First-principles data

At the DD-PBE0 on HSE06 geometries level, C on Si's site next to Hf on Si's site in β-Si3N4 in P63/m (charge -3, spin 1/2, about C1 symmetry, nucleus: Si with 4 N at 1.69 to 1.75 Å, 4.06 Å from the atom with the most spin) shows a spin density integrated over the atom's Voronoi cell of 0.007 electrons.
At the r2SCAN on HSE06 geometries level, nitrogen at the oxygen position paired with gallium at the aluminum position in theta-Al₂O₃ in C2/m, monoclinic (charge 0, spin 1/2, on the Al site with 4 O at a mean 1.77 Å and the O site with 3 Al at a mean 1.79 Å, about C1 symmetry, nucleus: O with 3 Al at 1.76 to 1.88 Å, 2.9 Å from the atom with the most spin) (remark: in a test radical the isotropic part was over 25% off the all-electron value) shows an a_iso(¹⁷O) of -4.99 MHz and a ¹⁷O anisotropic hfi parameter (A∥ − a)/2 of -4.35 MHz.
At the HSE06-D3(BJ)//r2SCAN+rVV10 with a CCSD(T) cluster correction level, the reaction O-Ti(OMe)3* + H2O → O-Ti(OH)(OMe)2* + MeOH (co-reactant's ligand exchange; following O-H* + Ti(OMe)4 → O-Ti(OMe)3* + MeOH; the grafted Ti is bonded to one O and one OH of the surface) on α-cristobalite SiO₂(101) with a single-silanol surface concentration of 4.9 × 10¹⁴ cm⁻² (in-plane supercell area of 1.63 nm²) (remark: r2SCAN+rVV10 missed its lab check on barriers) shows a barrier height ΔE‡ referenced to the adsorbed reactant state of 0.46 eV, a ΔETS (vs. separated reactants) of -0.28 eV, a reverse barrier from the adsorbed products of 0.32 eV and an effective activation barrier E_eff (maximum height of any state above any preceding state, desorption included) of 0.92 eV.
According to DD-r2SCAN, beryllium at the gallium position paired with aluminum at the gallium position in wurtzite GaN (net spin moment: 1 μB for charge 0, 0 μB for charge -1) has a mass-weighted atomic displacement between the relaxed 0 and -1 charge states of 2.76 amu^½ Å and a maximum atomic displacement between charge states 0 and -1 of 0.47 Å.